DFT results

1. ZrScRh10 [C2/m]: optPBE-vdW DOS near EF (about ±0.4 eV) 1.200 states/eV per atom